Within r²SCAN, antifluorite diiridium phosphide is found to have a D(E) averaged from about 0.2 eV below to about 0.2 eV above EF of 0.262 states/eV per atom, a mean carrier speed at the Fermi energy of 11.20 10⁵ m/s, a direction-averaged ωp of 7.934 eV and a directionally averaged resistivity–mean free path product of 9.211 10⁻¹⁶ Ω m².